## a-In–Ga–Zn–O with cation ratio In:Ga:Zn = 1:4:1, O atom (bonded to 1 In and 2 Ga; 3.21 Å from the defect) at an O vacancy (charge 0; the missing O was bonded to 1 In and 2 Ga; nearest metals Ga at 1.3 Å, Ga at 1.7 Å, In at 2.5 Å, Ga at 3.1 Å and Ga at 3.4 Å)
DFT (r2SCAN) results
remark: not checked against measurements; a learned potential made the glass; with the core hole its sign may differ
O 1s binding energy shift in the initial-state approximation, relative to the O mean in the pristine film: 0.09 eV
initial-state O 1s core-level shift (CLS) from the same atom's binding energy in the pristine structure: -0.10 eV

## amorphous InGaZnO4, O atom (bonded to 1 Ga and 3 Zn; 3.55 Å from the defect) at an O vacancy (charge 0; the missing O was bonded to 1 In, 1 Ga and 1 Zn; nearest metals In at 1.6 Å, Ga at 1.6 Å, Zn at 2.7 Å, Zn at 3.1 Å and Ga at 3.4 Å)
DFT (r2SCAN) results
remark: not checked against measurements; a learned potential made the glass; with the core hole its sign may differ
O 1s binding energy shift in the initial-state approximation, relative to the O mean in the pristine film: 0.18 eV
initial-state O 1s core-level shift (CLS) from the same atom's binding energy in the pristine structure: -0.07 eV

## a-In–Ga–Zn–O with cation ratio In:Ga:Zn = 3:1:2, O atom (neighbours Ga at 1.82 Å (which has 4 O), Zn at 1.92 Å (4 O), Zn at 1.94 Å (3 O); 3.19 Å from the defect) at interstitial H (charge -1; as H on metal; nearest metals Zn at 1.6 Å, In at 2.1 Å, Zn at 2.6 Å, Zn at 2.7 Å and Zn at 3.1 Å)
DFT (r2SCAN) results
remark: not checked against measurements; a learned potential made the glass; usually not the lowest form at this charge; without the cell's charged background, about 0.2 eV higher per unit of positive charge; with the core hole its sign may differ
O 1s binding energy shift in the initial-state approximation, relative to the O mean in the pristine film: -0.12 eV
initial-state O 1s core-level shift (CLS) from the same atom's binding energy in the pristine structure: -0.73 eV

## amorphous In-Ga-Zn oxide (In:Ga:Zn = 1:1:2), O atom (bonded to 2 In and 1 Ga; 3.98 Å from the defect) at an O vacancy holding two H (charge +2; as one H on metal and a hydroxyl; the missing O was bonded to 1 In and 3 Zn; nearest metals Zn at 2.0 Å, Zn at 2.0 Å, In at 2.1 Å, Zn at 2.4 Å and Zn at 3.6 Å)
DFT (r2SCAN) results
remark: not checked against measurements; a learned potential made the glass; without the cell's charged background, about 0.2 eV higher per unit of positive charge; with the core hole its sign may differ
O 1s binding energy shift in the initial-state approximation, relative to the O mean in the pristine film: -0.16 eV
initial-state O 1s core-level shift (CLS) from the same atom's binding energy in the pristine structure: 0.10 eV

## amorphous In-Zn oxide (In:Zn = 1:1), O atom (bonded to 3 In and 1 Zn; 3.45 Å from the defect) at an O vacancy holding one H (charge +1; as H on metal; the missing O was bonded to 2 In and 1 Zn; nearest metals In at 2.0 Å, Zn at 2.1 Å, In at 2.2 Å, In at 3.1 Å and Zn at 3.7 Å)
DFT (r2SCAN) results
remark: not checked against measurements; a learned potential made the glass; without the cell's charged background, about 0.2 eV higher per unit of positive charge; with the core hole its sign may differ
O 1s binding energy shift in the initial-state approximation, relative to the O mean in the pristine film: 0.59 eV
initial-state O 1s core-level shift (CLS) from the same atom's binding energy in the pristine structure: 0.00 eV

## a-In–Ga–Zn–O with cation ratio In:Ga:Zn = 3:1:1, O atom (bonded to 1 Ga and 2 Zn; 1.65 Å from the defect) at interstitial H (charge +1; as a hydroxyl; nearest metals Zn at 2.4 Å, Zn at 2.4 Å, In at 2.6 Å, Zn at 2.8 Å and Zn at 2.9 Å)
DFT (r2SCAN) results
remark: not checked against measurements; a learned potential made the glass; without the cell's charged background, about 0.2 eV higher per unit of positive charge; with the core hole its sign may differ
O 1s binding energy shift in the initial-state approximation, relative to the O mean in the pristine film: 0.29 eV
initial-state O 1s core-level shift (CLS) from the same atom's binding energy in the pristine structure: 0.51 eV

## amorphous In-Zn-O with In:Zn = 2:1, O atom (bonded to 1 In and 3 Zn; 3.73 Å from the defect) at interstitial H (charge -1; as a hydroxyl; nearest metals Zn at 2.3 Å, Zn at 2.5 Å, In at 2.7 Å, In at 2.9 Å and In at 2.9 Å)
DFT (r2SCAN) results
remark: not checked against measurements; a learned potential made the glass; it may ionize in a larger cell; metals trap two of the electrons, and in HSE06 such forms are almost never as stable as charge +1; includes a lasting rearrangement of the glass; without the cell's charged background, about 0.2 eV higher per unit of positive charge; with the core hole its sign may differ
O 1s binding energy shift in the initial-state approximation, relative to the O mean in the pristine film: 0.02 eV
initial-state O 1s core-level shift (CLS) from the same atom's binding energy in the pristine structure: 0.25 eV

## a-In–Ga–Zn–O with cation ratio In:Ga:Zn = 1:3:6, O atom (bonded to 1 In, 2 Ga and 1 Zn; 2.43 Å from the defect) at an O vacancy (charge 0; the missing O was bonded to 2 In, 1 Ga and 1 Zn; nearest metals Zn at 1.8 Å, In at 1.8 Å, Ga at 2.3 Å, In at 2.6 Å and Zn at 3.3 Å)
DFT (r2SCAN) results
remark: not checked against measurements; a learned potential made the glass; it may ionize in a larger cell; with the core hole its sign may differ
O 1s binding energy shift in the initial-state approximation, relative to the O mean in the pristine film: 0.23 eV
initial-state O 1s core-level shift (CLS) from the same atom's binding energy in the pristine structure: 0.34 eV

## a-In–Ga–Zn–O with cation ratio In:Ga:Zn = 4:2:3, O atom (bonded to 1 In, 1 Ga and 1 Zn; 2.71 Å from the defect) at interstitial H (charge -1; as a hydroxyl; nearest metals Zn at 2.3 Å, Zn at 2.3 Å, Zn at 2.5 Å, In at 2.7 Å and In at 3.1 Å)
DFT (r2SCAN) results
remark: not checked against measurements; a learned potential made the glass; it may ionize in a larger cell; metals trap two of the electrons, and in HSE06 such forms are almost never as stable as charge +1; without the cell's charged background, about 0.2 eV higher per unit of positive charge; with the core hole its sign may differ
O 1s binding energy shift in the initial-state approximation, relative to the O mean in the pristine film: -0.08 eV
initial-state O 1s core-level shift (CLS) from the same atom's binding energy in the pristine structure: -0.19 eV

## a-In–Ga–Zn–O with cation ratio In:Ga:Zn = 2:2:1, O atom (bonded to 3 In and 1 Zn; 3.17 Å from the defect) at interstitial H (charge -1; as a hydroxyl; nearest metals Zn at 2.5 Å, In at 2.7 Å, In at 2.8 Å, Ga at 2.9 Å and Zn at 2.9 Å)
DFT (r2SCAN) results
remark: not checked against measurements; a learned potential made the glass; it may ionize in a larger cell; metals trap two of the electrons, and in HSE06 such forms are almost never as stable as charge +1; includes a lasting rearrangement of the glass; without the cell's charged background, about 0.2 eV higher per unit of positive charge; with the core hole its sign may differ
O 1s binding energy shift in the initial-state approximation, relative to the O mean in the pristine film: 0.53 eV
initial-state O 1s core-level shift (CLS) from the same atom's binding energy in the pristine structure: 0.57 eV

## a-In–Ga–Zn–O with cation ratio In:Ga:Zn = 4:1:1, O atom (bonded to 4 In; 2.90 Å from the defect) at an O vacancy (charge 0; the missing O was bonded to 3 In and 1 Zn; nearest metals Zn at 1.9 Å, In at 2.0 Å, In at 2.1 Å, In at 2.3 Å and In at 3.7 Å)
DFT (r2SCAN) results
remark: not checked against measurements; a learned potential made the glass; it may ionize in a larger cell; with the core hole its sign may differ
O 1s binding energy shift in the initial-state approximation, relative to the O mean in the pristine film: 0.51 eV
initial-state O 1s core-level shift (CLS) from the same atom's binding energy in the pristine structure: 0.14 eV

## amorphous In-Ga-Zn oxide (In:Ga:Zn = 2:1:1), O atom (bonded to 3 In and 1 Zn; 2.94 Å from the defect) at an O vacancy holding one H (charge -1; as H on metal; the missing O was bonded to 3 In and 1 Zn; nearest metals In at 2.0 Å, In at 2.1 Å, Zn at 2.3 Å, In at 2.5 Å and Zn at 3.3 Å)
DFT (r2SCAN) results
remark: not checked against measurements; a learned potential made the glass; it may ionize in a larger cell; metals trap two of the electrons, and in HSE06 such forms are almost never as stable as charge +1; includes a lasting rearrangement of the glass; without the cell's charged background, about 0.2 eV higher per unit of positive charge; with the core hole its sign may differ
O 1s binding energy shift in the initial-state approximation, relative to the O mean in the pristine film: -0.20 eV
initial-state O 1s core-level shift (CLS) from the same atom's binding energy in the pristine structure: -0.17 eV

## a-In–Ga–Zn–O with cation ratio In:Ga:Zn = 2:3:1, O atom (bonded to 2 In and 1 Ga; 3.89 Å from the defect) at an O vacancy (charge +2; the missing O was bonded to 2 In, 1 Ga and 1 Zn; nearest metals Ga at 1.7 Å, Zn at 2.1 Å, In at 2.4 Å, In at 2.5 Å and In at 3.5 Å)
DFT (r2SCAN) results
remark: not checked against measurements; a learned potential made the glass; includes a lasting rearrangement of the glass; without the cell's charged background, about 0.2 eV higher per unit of positive charge; with the core hole its sign may differ
O 1s binding energy shift in the initial-state approximation, relative to the O mean in the pristine film: -0.61 eV
initial-state O 1s core-level shift (CLS) from the same atom's binding energy in the pristine structure: -0.67 eV

## a-In–Ga–Zn–O with cation ratio In:Ga:Zn = 2:1:2, O atom (bonded to 2 In and 1 Zn; 3.91 Å from the defect) at interstitial H (charge +1; as a hydroxyl; nearest metals In at 2.5 Å, Zn at 2.7 Å, In at 2.8 Å, Ga at 2.9 Å and In at 3.1 Å)
DFT (r2SCAN) results
remark: not checked against measurements; a learned potential made the glass; without the cell's charged background, about 0.2 eV higher per unit of positive charge; with the core hole its sign may differ
O 1s binding energy shift in the initial-state approximation, relative to the O mean in the pristine film: 0.08 eV
initial-state O 1s core-level shift (CLS) from the same atom's binding energy in the pristine structure: 0.08 eV

## amorphous In-Ga-O with In:Ga = 2:1, O atom (bonded to 2 In and 1 Ga; 3.17 Å from the defect) at an O vacancy holding one H (charge +1; as H on metal; the missing O was bonded to 2 In and 1 Ga; nearest metals Ga at 1.9 Å, In at 2.0 Å, In at 2.1 Å, Ga at 3.4 Å and In at 3.6 Å)
DFT (r2SCAN) results
remark: not checked against measurements; a learned potential made the glass; without the cell's charged background, about 0.2 eV higher per unit of positive charge; with the core hole its sign may differ
O 1s binding energy shift in the initial-state approximation, relative to the O mean in the pristine film: 0.45 eV
initial-state O 1s core-level shift (CLS) from the same atom's binding energy in the pristine structure: 0.13 eV

## amorphous Ga-Zn-O with Ga:Zn = 5:1, O atom (bonded to 3 Ga; 2.86 Å from the defect) (the higher in shift of 2 such) at interstitial H (charge +1; as a hydroxyl; nearest metals Ga at 2.4 Å, Ga at 2.6 Å, Ga at 2.6 Å, Ga at 2.8 Å and Ga at 3.4 Å)
DFT (r2SCAN) results
remark: not checked against measurements; a learned potential made the glass; includes a lasting rearrangement of the glass; without the cell's charged background, about 0.2 eV higher per unit of positive charge; with the core hole its sign may differ
O 1s binding energy shift in the initial-state approximation, relative to the O mean in the pristine film: 0.06 eV
initial-state O 1s core-level shift (CLS) from the same atom's binding energy in the pristine structure: 0.05 eV